[rev-vdW-DF2] MoOF4 on NH-precovered Mo(110) (10.7 NH/nm²), 1.12 nm² surface supercell (remark: this method missed its lab check on clean surfaces): adsorption energy, with more negative values meaning stronger binding = -2.54 eV
[r2SCAN+rVV10] partially F-terminated AlN(0001) (three F to every four top Al atoms), Cl atom (bonded to Al) of intact adsorbed AlCl3, surface coverage 1.00 nm⁻² (remark: the slab has an unscreened polarization field; partly dissociated, with a bond stretched by over 18%; at best metastable, as a reacted form is lower; a bond of the surface opens): interatomic distance between bonded Cl and Al atoms = 2.05 Å, perpendicular height above the outermost heavy atom of the adsorbate-free substrate = 3.0 Å
[HSE06] wurtzite GaN in P63mc, Al on Ga's site next to Zn on Ga's site, charge 0, spin 1/2, about C1 symmetry, nucleus: Ga with 4 N at 1.95 Å, 5.04 Å from the atom with the most spin (remark: the isotropic part lacks core polarization): ⁶⁹Ga isotropic hyperfine coupling = -16.2 MHz, axial hyperfine coupling constant b of ⁶⁹Ga (with A∥ = a + 2b) = 2.72 MHz
[TASK] N_O near the a-HfO2/a-SiO2 interface, a-HfO2 side, 1.3 Å from interface 1, site with 3 Hf nearest neighbors (remark: one site in one model; a metastable level in HSE06; the same calculation in HSE06 missed its lab check): thermodynamic charge-state transition energy (0/-1) measured from the valence band top of amorphous HfO2 = 1.27 eV
[r2SCAN + transition-state theory with a kT/h prefactor] O vacancy near the SiO2/Si0.5Ge0.5(001) interface, with Si0.5Ge0.5 strained to Si, 5.7 Å into the amorphous SiO2 from interface 1, total charge 0, reaction: Si-Si + H2 → Si-H + H-Si (remark: one path at one site in one model; not checked against measurements): base-10 logarithm of the reverse rate constant (s⁻¹) including zero-point energy at 125 °C = -28.8, base-10 logarithm of the reverse rate constant (s⁻¹) including zero-point energy at 400 °C = -11.5
[HSE06] tetragonal AlGaSb2 in P-4m2, #115, Mo_i defect, atomically ordered alloy (remark: a lower state may be missing; this method missed its lab check): lowest stable charge state q = 0.00 e
[r2SCAN+rVV10] wurtzite GaN with Nd on 33.3% of the cation sites, stress-free, one quasi-random Ga32Nd16N48 cell: mass density ρ = 6.529 g cm⁻³, effective IR-active phonon frequency for E ⊥ c = 433 1/cm, effective polar phonon frequency along c = 379 1/cm
[r2SCAN ΔSCF on HSE06 geometries] SiO2-on-GaN heterostructure with (1-100) substrate orientation, Si atom (bonded to 3 O at 1.62 to 1.65 Å and 1 Si at 2.41 Å; 1.3 Å from the defect's centre; 3.6 Å into the amorphous SiO2 from the interface) at an O vacancy (charge 0; 4.3 Å into the amorphous SiO2 from the interface) in a stack (remark: atoms' shifts narrowly missed their lab check; one small model of the interface; the frozen core made Si's shifts 12% too large in test molecules): Si 2p BE shift (reference: mean peak position inside the amorphous SiO2, defect absent) = -0.84 eV